Calculated properties

[LDA] molybdenum(IV) sulfide, Vac_Mo× in a sheet, under +1.5% of biaxial strain in its plane, 36-atom cell: height between the outermost atoms = 3.109 Å, mean outward shift of the defect site's first shell of neighbours = 0.068 Å, largest shift of a host atom = 0.075 Å
[PBEsol] zirconium(IV) sulfide, Vac_S× in a sheet, 36-atom cell: height between the outermost atoms = 3.134 Å, mean outward shift of the defect site's first shell of neighbours = 0.394 Å, largest shift of a host atom = 0.394 Å
[r²SCAN] Sb3GaSe4Te2, Vac_Sb× (site 2 of 3) in a sheet, 20-atom cell: height between the outermost atoms = 6.999 Å, mean outward shift of the defect site's first shell of neighbours = -0.214 Å, largest shift of a host atom = 0.803 Å
[PBEsol] HfSSe, I_S in a sheet, 14.3% I: height between the outermost atoms = 3.559 Å, mean distance from the doped site to its 3 nearest neighbours = 2.997 Å, change in area per atom = 0.518 %
[PBE] tantalum molybdenum selenide (TaMoSe4), Bi_Ta in a sheet, 25% Bi: height between the outermost atoms = 3.472 Å, mean distance from the doped site to its 6 nearest neighbours = 2.847 Å, change in area per atom = 3.678 %
[LDA] antimony tritelluride, Bi_Te (6-fold site) in a sheet, under -0.5% of biaxial strain in its plane, 16.7% Bi: height between the outermost atoms = 7.441 Å, mean distance from the doped site to its 6 nearest neighbours = 3.116 Å, change in area per atom = 0.000 %
[PBEsol] NbReS4, Ta substituting for Nb in a sheet, 16.7% Ta: height between the outermost atoms = 3.192 Å, mean distance from the doped site to its 6 nearest neighbours = 2.434 Å, change in area per atom = 0.029 %
[PBE] niobium disulphide, S_Nb× in a sheet, 36-atom cell: height between the outermost atoms = 3.392 Å, mean outward shift of the defect site's first shell of neighbours = 0.125 Å, largest shift of a host atom = 0.288 Å
[PBEsol] niobium monohydride, (001)-cut slab, about 8 Å thick, with Br for the outermost H: height between the outermost atoms = 9.209 Å, distance from a replaced site to the nearest atom of the rest of the film = 2.740 Å
[PBE] BiSbTe3, neutral Bi-on-Te antisite (next to 2 Bi and 1 Sb) in a sheet, 20-atom cell: height between the outermost atoms = 7.697 Å, mean outward shift of the defect site's first shell of neighbours = -0.088 Å, largest shift of a host atom = 0.114 Å
[PBE] ZrHfSeS3O2, As_O (next to 1 S) in a sheet, under -2% of biaxial strain in its plane, 12.5% As: height between the outermost atoms = 6.469 Å, mean distance from the doped site to its nearest neighbour = 2.264 Å, change in area per atom = 0.000 %
[PBE] palladium selenite, Vac_O× (3-fold site) in a sheet, 20-atom cell: height between the outermost atoms = 3.837 Å, mean outward shift of the defect site's first shell of neighbours = -0.305 Å, largest shift of a host atom = 0.398 Å